crystal  symmetry  functional  result
CoSn-type PbRh  -  r2SCAN  plasma frequency ωp 5.22 eV; Fermi-surface rms average of vF 8.31 ×10⁵ m/s; product of resistivity and mean free path 15.6 ×10⁻¹⁶ Ω m²; smallest principal plasma frequency 2.70 eV; Drude plasma energy (maximum over directions) 8.19 eV; resistivity × MFP along the best axis 6.56 ×10⁻¹⁶ Ω m²
MoMnGa  I4mm  r2SCAN  plasma frequency ωp 3.01 eV; Fermi-surface rms average of vF 3.00 ×10⁵ m/s; product of resistivity and mean free path 17.5 ×10⁻¹⁶ Ω m²; smallest principal plasma frequency 0.53 eV; Drude plasma energy (maximum over directions) 3.66 eV; resistivity × MFP along the best axis 11.8 ×10⁻¹⁶ Ω m²
intermetallic NbMn4Pt  #216  r2SCAN  plasma frequency ωp 2.23 eV; Fermi-surface rms average of vF 1.74 ×10⁵ m/s; product of resistivity and mean free path 18.8 ×10⁻¹⁶ Ω m²
magnesium iron oxide Mg3Fe3O8  #166  r2SCAN+U  plasma frequency ωp 1.28 eV; Fermi-surface rms average of vF 1.98 ×10⁵ m/s; product of resistivity and mean free path 61.4 ×10⁻¹⁶ Ω m²; smallest principal plasma frequency 1.00 eV; Drude plasma energy (maximum over directions) 1.72 eV; resistivity × MFP along the best axis 37.0 ×10⁻¹⁶ Ω m²
intermetallic Ca2Ir2ZnSn3  #8  r2SCAN  plasma frequency ωp 4.08 eV; Fermi-surface rms average of vF 5.80 ×10⁵ m/s; product of resistivity and mean free path 17.8 ×10⁻¹⁶ Ω m²; smallest principal plasma frequency 3.13 eV; Drude plasma energy (maximum over directions) 4.91 eV; resistivity × MFP along the best axis 12.5 ×10⁻¹⁶ Ω m²
intermetallic YMgSn3  #57  r2SCAN  plasma frequency ωp 4.24 eV; Fermi-surface rms average of vF 6.10 ×10⁵ m/s; product of resistivity and mean free path 18.8 ×10⁻¹⁶ Ω m²; smallest principal plasma frequency 3.21 eV; Drude plasma energy (maximum over directions) 4.89 eV; resistivity × MFP along the best axis 16.1 ×10⁻¹⁶ Ω m²
Ag12Sb4S13  I-43m  r2SCAN  plasma frequency ωp 0.96 eV; Fermi-surface rms average of vF 0.89 ×10⁵ m/s; product of resistivity and mean free path 54.2 ×10⁻¹⁶ Ω m²
calcium palladium platinum silicide CaPdPtSi2  #119  r2SCAN  plasma frequency ωp 5.16 eV; Fermi-surface rms average of vF 6.00 ×10⁵ m/s; product of resistivity and mean free path 11.8 ×10⁻¹⁶ Ω m²; smallest principal plasma frequency 5.14 eV; Drude plasma energy (maximum over directions) 5.20 eV; resistivity × MFP along the best axis 11.2 ×10⁻¹⁶ Ω m²
Ac2Ni2Se  R-3m  r2SCAN+rVV10  plasma frequency ωp 2.89 eV; Fermi-surface rms average of vF 3.00 ×10⁵ m/s; product of resistivity and mean free path 21.2 ×10⁻¹⁶ Ω m²; smallest principal plasma frequency 2.79 eV; Drude plasma energy (maximum over directions) 2.93 eV; resistivity × MFP along the best axis 19.8 ×10⁻¹⁶ Ω m²
B2 InPd  -  r2SCAN  plasma frequency ωp 7.99 eV; Fermi-surface rms average of vF 11.8 ×10⁵ m/s; product of resistivity and mean free path 9.08 ×10⁻¹⁶ Ω m²
intermetallic Y11Ru4In9  #65  r2SCAN  plasma frequency ωp 2.55 eV; Fermi-surface rms average of vF 3.56 ×10⁵ m/s; product of resistivity and mean free path 29.8 ×10⁻¹⁶ Ω m²; smallest principal plasma frequency 1.25 eV; Drude plasma energy (maximum over directions) 3.95 eV; resistivity × MFP along the best axis 13.6 ×10⁻¹⁶ Ω m²
intermetallic Ti2CuGa3  #8  r2SCAN  plasma frequency ωp 2.52 eV; Fermi-surface rms average of vF 3.32 ×10⁵ m/s; product of resistivity and mean free path 27.4 ×10⁻¹⁶ Ω m²; smallest principal plasma frequency 1.87 eV; Drude plasma energy (maximum over directions) 3.46 eV; resistivity × MFP along the best axis 15.5 ×10⁻¹⁶ Ω m²
intermetallic ScHfAu2  #123  r2SCAN  plasma frequency ωp 5.15 eV; Fermi-surface rms average of vF 4.75 ×10⁵ m/s; product of resistivity and mean free path 9.25 ×10⁻¹⁶ Ω m²; smallest principal plasma frequency 4.91 eV; Drude plasma energy (maximum over directions) 5.61 eV; resistivity × MFP along the best axis 8.50 ×10⁻¹⁶ Ω m²
TlSc3N2  P63/mmc  r2SCAN  plasma frequency ωp 4.14 eV; Fermi-surface rms average of vF 5.68 ×10⁵ m/s; product of resistivity and mean free path 17.1 ×10⁻¹⁶ Ω m²; smallest principal plasma frequency 1.03 eV; Drude plasma energy (maximum over directions) 5.02 eV; resistivity × MFP along the best axis 11.7 ×10⁻¹⁶ Ω m²
NiSr2SbN  #123  r2SCAN  plasma frequency ωp 4.29 eV; Fermi-surface rms average of vF 7.04 ×10⁵ m/s; product of resistivity and mean free path 20.1 ×10⁻¹⁶ Ω m²; smallest principal plasma frequency 0.99 eV; Drude plasma energy (maximum over directions) 7.29 eV; resistivity × MFP along the best axis 7.04 ×10⁻¹⁶ Ω m²
La6N3SeS2  #12  r2SCAN  plasma frequency ωp 3.39 eV; Fermi-surface rms average of vF 4.86 ×10⁵ m/s; product of resistivity and mean free path 21.9 ×10⁻¹⁶ Ω m²; smallest principal plasma frequency 3.05 eV; Drude plasma energy (maximum over directions) 3.59 eV; resistivity × MFP along the best axis 20.3 ×10⁻¹⁶ Ω m²